Calculated properties

Al6 Ga2 Mn1 [P-62m]; r²SCAN; magnetization M: 0.30 Bohr magnetons per atom
As4 Ba1 Ni8 [I4/m]; r²SCAN; magnetization M: 0.00 Bohr magnetons per atom
KTl2ScF6 [Fm-3m]; r²SCAN; magnetization M: 0.00 Bohr magnetons per atom
BaSr4Ti5O15 [P4/mmm]; r²SCAN; magnetization M: 0.00 Bohr magnetons per atom
ZrS3 [P21/m]; rev-vdW-DF2; magnetization M: 0.00 Bohr magnetons per atom
spinel magnesium cobaltite; r²SCAN; magnetization M: 0.00 Bohr magnetons per atom
alpha'-distrontium silicate [Pnma]; r²SCAN; magnetization M: 0.00 Bohr magnetons per atom
Hg2 Te3 Zn1 [Cc]; r2SCAN+rVV10; magnetization M: 0.00 Bohr magnetons per atom
Dy3 Ni1 Si2 [Pnma]; r²SCAN (remark: 4f moments left out; the magnetic order is undecided); magnetization M: 0.14 Bohr magnetons per atom
Fe32 O35 [P1]; r2SCAN+U; magnetization M: 0.00 Bohr magnetons per atom
Ba2 O5 Sc2 [Pbam]; r2SCANh; magnetization M: 0.00 Bohr magnetons per atom
B4 C1 Cl6 O1 [Pnma]; rev-vdW-DF2; magnetization M: 0.00 Bohr magnetons per atom